Computed values

According to rev-vdW-DF2, the reaction IrCp(CO)2* + O* → Ir(cyclo[CCHCHCHCH])(CO)2* + OH* on Ir(100) has a C-H distance in the transition state (breaking bond) of 1.34 Å, a H-O distance in the transition state (forming bond) of 1.32 Å, a magnitude of the transition state's imaginary frequency (rigid slab) of 1478 cm-1, a net Bader charge on the adsorbate in the transition state of -1.00 e and a zero-point correction to the forward barrier of -0.14 eV.
According to rev-vdW-DF2, *CHCHCHCHC → *CCHCHCHC + *H on the Al/Ru-terminated RuAl(110) facet has a C-H distance in the transition state (breaking bond) of 1.42 Å, a magnitude of the transition state's imaginary frequency (rigid slab) of 470 cm-1 and a net Bader charge on the adsorbate in the transition state of -1.30 e.
According to rev-vdW-DF2, the reaction Rh(EtCp)(chd)* → Rh(cyclo[CH2CHCHCHCHCH])(EtCp)* + H* on Rh(111) precovered with 7.6 O per nm² (1.57 nm² cell, chd: 1,3-cyclohexadiene) (remark: the layer has a lower arrangement that the search missed; counts from the reactant's rearranged layer; the top may be too high, as its layer is in a higher form than the reactant's; the search may have missed a lower arrangement of the layer) has a C-H distance in the transition state (breaking bond) of 1.60 Å, a magnitude of the transition state's imaginary frequency (rigid slab) of 470 cm-1, a net Bader charge on the adsorbate in the transition state of 0.74 e and a zero-point correction to the forward barrier of -0.13 eV.
At the rev-vdW-DF2 level, the reaction Rh(Cp)* → Rh(cyclo[CCHCHCHCH])* + H* on Al/Rh-terminated RhAl(110) precovered with 3.0 Cl per nm² (periodic surface cell of 1.01 square nanometres) shows a C-H distance in the transition state (breaking bond) of 1.65 Å, a magnitude of the transition state's imaginary frequency (rigid slab) of 756 cm-1, a net Bader charge on the adsorbate in the transition state of -0.84 e and a zero-point correction to the forward barrier of -0.18 eV.
According to rev-vdW-DF2, *CH2CH → *CH2C + *H on the Hf/N-terminated HfN(100) facet has a C-H distance in the transition state (breaking bond) of 1.72 Å, a magnitude of the transition state's imaginary frequency (rigid slab) of 771 cm-1, a net Bader charge on the adsorbate in the transition state of -0.88 e and a zero-point correction to the forward barrier of -0.14 eV.
At the rev-vdW-DF2 level, the reaction MoO2(acac)2* → MoO2(CH3C(O)CHC(CH2)O)(acac)* + H* on Mo(321) precovered with 9.0 NH per nm² (1.67 nm² cell, acac: acetylacetonate) (remark: the layer rearranges into a higher form than its reference, and a lower one may exist; the search may have missed a lower arrangement of the layer) shows a C-H distance in the transition state (breaking bond) of 1.37 Å, a magnitude of the transition state's imaginary frequency (rigid slab) of 813 cm-1, a net Bader charge on the adsorbate in the transition state of -2.33 e and a zero-point correction to the forward barrier of -0.14 eV.
According to rev-vdW-DF2, the reaction Ru(cymene)(chd)* → Ru(cyclo[C(C(CH3)2)CHCHC(CH3)CHCH])(chd)* + H* on Ru(0001) precovered with 7.5 O per nm² (1.59 nm² cell, chd: 1,3-cyclohexadiene, cymene: p-cymene) has a C-H distance in the transition state (breaking bond) of 1.74 Å, a magnitude of the transition state's imaginary frequency (rigid slab) of 684 cm-1, a net Bader charge on the adsorbate in the transition state of 0.53 e and a zero-point correction to the forward barrier of -0.20 eV.
At the rev-vdW-DF2 level, the reaction C6H6* → cyclo[CCHCHCHCHCH]* + H* on Si-terminated Mo5Si3(110) shows a C-H distance in the transition state (breaking bond) of 1.64 Å, a magnitude of the transition state's imaginary frequency (rigid slab) of 908 cm-1, a net Bader charge on the adsorbate in the transition state of -0.48 e and a zero-point correction to the forward barrier of -0.11 eV.